Computed values

| formula | symmetry | system | method | remark | result |
|---|---|---|---|---|---|
| B4N3As | Pmm2 | +1% biaxial strain in the (100) plane | PBE+D3(BJ) | - | DOS near E_F (about ±0.2 eV) 0.058 states/eV per atom |
| ordered Hf₀.₅Zr₀.₅O₂ | #7 | -0.5% biaxial strain in the (010) plane | DFT-PBEsol | without LO-TO splitting | highest optical phonon frequency at Γ 745 cm^-1 |